First-principles data

Within HSE06 hybrid DFT, an isolated sheet of Mo1 S4 W1 (-0.5% in-plane biaxial strain) is found to have an EA of 3.92 eV.
An isolated sheet of Mo1 S3 Se3 W2 (uniaxial strain of +2.4% in the sheet plane, transverse to the shortest primitive vector) was studied in DFT (PBEsol) (remark: doubtful), where its EA equals 3.78 eV.
Within HSE06@PBE, an isolated sheet of S1 Se7 Zr4 (+3% in-plane biaxial strain) is found to have an EA of 4.60 eV.
An isolated sheet of Cd1 Cl4 Zn1 was studied in HSE06 hybrid DFT, where its EA equals 3.01 eV.
An isolated sheet of In2 S1 Se1 was studied in HSE06@PBE (remark: doubtful), where its EA equals 4.52 eV.
Within HSE06 hybrid DFT, an isolated sheet of Ge1 Se2 Sn1 (uniaxial strain of +3.2% in the sheet plane, transverse to the shortest primitive vector, no Poisson relaxation) (remark: doubtful) is found to have an EA of 3.16 eV.
An isolated sheet of Mo2 S3 Se1 was studied in DFT (PBEsol) (remark: doubtful), where its EA equals 3.84 eV.
A sheet of CdGeCl6 was studied in HSE06@PBE, where its EA equals 4.64 eV.